Crystal & Space group & Case & Method & Remark & Result \\
\hline
Nb$_{2}$C & P$\bar{3}$m1 & - & r²SCAN & - & wavenumber of the lowest-lying optical phonon at the Brillouin zone centre (negative if imaginary) 154.5 cm⁻¹ \\
Sc3Al2N5 & Immm & - & PBEsol & doubtful & conduction-band effective mass 0.34 m₀ \\
AgCuAl$_{2}$O$_{4}$ & P$\bar{6}$m2 & +1% biaxial (0001) strain at constant perpendicular cell length & HSE06 & - & theoretical VBM–CBM gap 2.44 eV \\
Ca$_{4}$PCl$_{5}$ & C2/m & ε = +2% along [100], all other strain components zero & r²SCAN & - & wavenumber of the lowest-lying optical phonon at the Brillouin zone centre (negative if imaginary) 59.34 cm⁻¹; one-third of the trace of the high-frequency dielectric tensor 3.268; polarization-averaged long-wavelength refractive index 1.808 \\
GaB$_{2}$P$_{3}$ & P3m1 & -1.6% (0001) biaxial strain & r²SCAN & - & wavenumber of the lowest-lying optical phonon at the Brillouin zone centre (negative if imaginary) 112.9 cm⁻¹ \\
PNO & P-4 & - & HSE06 & doubtful: it includes the strain energy of another functional's geometry & relative energy E$_{rel}$ (reference: I212121 structure) 111.5 meV per atom \\
Sn$_{7}$C & Pmm2 & under uniaxial strain of -0.75% in the [001] direction & HSE06 & without LO-TO splitting & highest phonon wavenumber at q = 0 (without LO–TO splitting) 527 cm⁻¹ \\
NaRhSe2 & R-3m & - & r²SCAN & - & theoretical smallest direct gap 1.050 eV \\
BaLi$_{2}$SiTe$_{3}$Se & Cm & - & vdW-DF2 & - & formation enthalpy -1.03 eV per atom \\
RbVCl6 & F-43m & - & MACE-MPA-0 (machine-learned potential) & - & G$_{H}$ 2.12 GPa; Young's modulus E in the Hill approximation 5.62 GPa; C$_{11}$ 6.78 GPa; C$_{12}$ 4.52 GPa; C$_{44}$ 3.24 GPa; polycrystalline Poisson's ratio ν (Hill average) 0.323 \\
ordered Sn$_{0.25}$Ge$_{0.5}$Si$_{0.25}$S$_{2}$ & P$\bar{4}$ & - & MACE-MPA-0 (machine-learned potential) & - & G$_{H}$ 14.13 GPa; Young's modulus E in the Hill approximation 34.84 GPa; C$_{11}$ 39.09 GPa; C$_{12}$ 1.88 GPa; C$_{13}$ 20.52 GPa; C$_{33}$ 42.89 GPa \\
TiNiIn & P63/mmc & - & PBEsol & - & wavenumber of the lowest-lying optical phonon at the Brillouin zone centre (negative if imaginary) 68.50 cm⁻¹; phonon resistivity ρ$_{ph}$ perpendicular to c at room temperature 85.69 micro-ohm cm; ρ$_{c}$ (phonon-limited, 300 K) 24.50 micro-ohm cm; electron-phonon coupling parameter 0.793; electronic MFP λ$_{e}$ (T = 300 K) 2.801 nm \\